Simulation summary

## spinel CdFe2O4 [Fd-3m]
r2SCAN+U shifted to the HSE06 gap results
long-wavelength limit of the optical refractive index n<sub>∞</sub>: 2.17
high-frequency relative permittivity: 4.72
refractive index n (λ = 589 nm): 2.28
Abbe value: 14
direct absorption edge (α = 1 μm⁻¹): 3.47 eV
calculated onset energy in excess of the band gap E<sub>g</sub>: 0.08 eV
experiment: refractive index 2.39 (at 589 nm)